Task: estimate the DFT-r2SCAN result for a single Ni vacancy in amorphous Ni55W45 (sample mean, one value per site) (remark: not checked against measurements; a learned potential made the glass; sites were chosen for an easy hop of the host's atom).
Answer: vacancy migration energy by exchange with an adjacent Ni atom 0.79 eV